Computed values

Within harmonic transition-state theory on RPBE//rev-vdW-DF2, CH₃N(a) → CH₃(a) + N(a) on the Al-terminated (100) face of RuAl is found to have a log10 of the rate constant of the forward reaction in s⁻¹ at 200 °C of -4.3, a log10 of the rate constant of the forward reaction in s⁻¹ at 300 °C of -1.1, a log10 of the rate constant of the forward reaction in s⁻¹ at 400 °C of 1.1 and a log10 of the site-normalized backward rate constant in s⁻¹ at unit coverages, 300 °C of -7.3.
Within harmonic transition-state theory on optB88-vdW//rev-vdW-DF2, the formation of Al(CH₃CH(CH₂)CH₃)2Cl* and RhCl₂* from Al(CH₃CH(CH₂)CH₃)2* and RhCl₃* on the Al/Rh termination of RhAl(110) (remark: the same calculation in rev-vdW-DF2 missed its lab check on barriers) is found to have a log10 of the site-normalized forward rate constant in s⁻¹ at unit coverages, 200 °C of 5.5, a log10 of the site-normalized forward rate constant in s⁻¹ at unit coverages, 300 °C of 6.9 and a log10 of the site-normalized forward rate constant in s⁻¹ at unit coverages, 400 °C of 7.8.
Within harmonic transition-state theory on rev-vdW-DF2, the reaction SiCl* + H* → HCl* + Si* on Cu(111) (remark: this method missed its lab check on barriers; only an estimate, as no saddle converged) is found to have a log10 of the site-normalized forward rate constant in s⁻¹ at unit coverages, 200 °C of -2.2, a log10 of the site-normalized forward rate constant in s⁻¹ at unit coverages, 300 °C of 0.5, a log10 of the site-normalized forward rate constant in s⁻¹ at unit coverages, 400 °C of 2.4 and a log10 of the site-normalized backward rate constant in s⁻¹ at unit coverages, 300 °C of 10.8.
the reaction CH2CH* → CH2* + CH* on Ni/Si-terminated NiSi(010) (axes b < a < c) was studied in harmonic transition-state theory on r²SCAN+rVV10//rev-vdW-DF2 (remark: the same calculation in rev-vdW-DF2 missed its lab check on barriers; the surface itself rearranges; the barrier may be too low, as DFT didn't follow the whole path), where its log10 of the rate constant of the forward reaction in s⁻¹ at 200 °C equals -1.7, its log10 of the rate constant of the forward reaction in s⁻¹ at 300 °C equals 0.9, its log10 of the rate constant of the forward reaction in s⁻¹ at 400 °C equals 2.7 and its log10 of the site-normalized backward rate constant in s⁻¹ at unit coverages, 300 °C equals -2.7.